DFT results

| Crystal | Method | Remark | ΔE of dissociation at 0 K [eV] |
|---|---|---|---|
| formation of SiClI2⁺ by gas-phase elimination of atomic H from the rearranged molecular ion SiHClI2⁺ | ωB97M-V//ωB97X-D3(BJ) | not checked against measurements | 1.64 |